## dried a-SiO2 with strained, exposed Si sites and 1.4 free OH/nm², SnCl4 adsorbed, 1.45 nm² surface unit cell
ωB97M-V//r2SCAN+rVV10 results
remark: not checked against measurements; one patch of a glass that a learned potential made; the slab has a lower form
energy of molecular adsorption, with negative values meaning bound: -0.91 eV

## bare W(110), acetone adsorbed, 1.13 nm² cell
RPBE//r2SCAN+rVV10 results
remark: not checked against measurements; the adsorbed molecule has a nearly broken bond
energy of molecular adsorption, with negative values meaning bound: -0.70 eV

## HfO2 (amorphous, bare surface), RuO4 adsorbed, 1.19 nm² surface unit cell
rev-vdW-DF2//r2SCAN+rVV10 results
remark: this method missed its lab check on desorption; one patch of a glass that a learned potential made
energy of molecular adsorption, with negative values meaning bound: -1.17 eV

## TiN(111) with θ(O) = 1 at the next N sites and θ(H) = 1/3 on top of the O, WF6 adsorbed, 0.93 nm² surface unit cell
RPBE//r2SCAN+rVV10 results
remark: not checked against measurements; crowded by its periodic images; the adsorbed molecule is an ion
energy of molecular adsorption, with negative values meaning bound: -0.23 eV

## bare Cu(111) slab, tricarbonyl(trimethylenemethane)ruthenium adsorbed on a full inhibitor layer of butylamine (bound by BuNH2 → C4H10N* + ½ H2; 6.1 per nm²), 1.48 nm² surface unit cell
rev-vdW-DF2//r2SCAN+rVV10 results
remark: not checked against measurements
energy of molecular adsorption, with negative values meaning bound: -0.25 eV

## OH-terminated amorphous Al2O3 (7.2 OH nm⁻²), H2 adsorbed on a full inhibitor layer of acetic acid (bound by AcOH + OH* → C2H3O2* + H2O; 5.4 per nm²), 1.11 nm² surface unit cell
optB88-vdW//r2SCAN+rVV10 results
remark: r2SCAN+rVV10 missed its lab check on layers' densities and losses; one patch of a glass that a learned potential made; the reference surface relaxed to a lower form; the slab has a lower form
energy of molecular adsorption, with negative values meaning bound: -0.13 eV

## NH2/NH-terminated amorphous Si3N4 (4.3 NH2/nm², 4.3 NH/nm²), tetrakis(dimethylamido)hafnium adsorbed on a full inhibitor layer of 1,2,4-triazole (bound by triazole + NH2* → C2H2N3* + NH3; 3.4 per nm²), 1.16 nm² surface unit cell
rev-vdW-DF2//r2SCAN+rVV10 results
remark: not checked against measurements; one patch of a glass that a learned potential made; the slab has a lower form
energy of molecular adsorption, with negative values meaning bound: -1.01 eV

## bare Ru(0001) slab, tetrakis(dimethylamido)hafnium adsorbed on a full inhibitor layer of trichloro(propyl)silane (bound by Si(nPr)Cl3 → SiC3H7Cl* + 2 Cl*; 1.3 per nm²), 1.57 nm² surface unit cell
rev-vdW-DF2//r2SCAN+rVV10 results
remark: not checked against measurements; the inhibitors move aside, over an unknown barrier
energy of molecular adsorption, with negative values meaning bound: -1.33 eV

## amorphous Ta2O5 with 4.7 OH per nm², bis(ethylcyclopentadienyl)ruthenium adsorbed on a full inhibitor layer of butylphosphonic acid (bound by BuPO3H2 + OH* → PC4H10O3* + H2O; 4.7 per nm²), 1.27 nm² cell
HSE06-D3(BJ)//r2SCAN+rVV10 results
remark: not checked against measurements; one patch of a glass that a learned potential made; the slab has a lower form
energy of molecular adsorption, with negative values meaning bound: -0.69 eV

## bare Mo(110), Mo(CO)6 adsorbed on a full inhibitor layer of benzenethiol (bound by PhSH → C6H5* + S* + ½ H2; 2.0 per nm²), less one molecule per cell,, 1.54 nm² cell
rev-vdW-DF2//r2SCAN+rVV10 results
remark: not checked against measurements; the adsorbed molecule has taken so much charge that it has all but reacted
energy of molecular adsorption, with negative values meaning bound: -4.52 eV

## Si(100)-(2×1):Cl with one Cl per dimer atom, GeH4 adsorbed, 1.18 nm² surface unit cell
rev-vdW-DF2//r2SCAN+rVV10 results
remark: not checked against measurements
energy of molecular adsorption, with negative values meaning bound: -0.13 eV

## bare Rh(111) slab, aniline adsorbed, 0.99 nm² surface unit cell
RPBE//r2SCAN+rVV10 results
remark: not checked against measurements; its electronic state is in doubt; r2SCAN+rVV10's magnetism here may be an artefact
energy of molecular adsorption, with negative values meaning bound: -0.69 eV